Formula & Case & Method & Remark & a$_{iso}$(¹¹⁹Sn) [MHz] & Anisotropic ¹¹⁹Sn hyperfine coupling constant b (A∥ = a + 2b) [MHz] \\
\hline
cassiterite (stannic oxide) & complex of substitutional Zn on the Sn site and substitutional F on the O site (ZnSn–FO), charge 0, spin 1/2, about Cs symmetry, nucleus: Sn with 6 O at 2.06 to 2.07 Å, 4.81 Å from the atom with the most spin, mean of 2 alike & r2SCAN on HSE06 geometries & the isotropic part lacks core polarization & 21.1 & -0.65 \\